H solute at the Cu Σ5(310)[001] STGB (fcc), interstitial solute, N/A = 1.24 nm⁻² / r2SCAN / shortest hydrogen-copper distance 1.78 Å / Bader-analysis charge state of the hydrogen solute (negative = electrons gained) -0.29 e / expansion normal to the boundary relative to the clean boundary 0.04 Å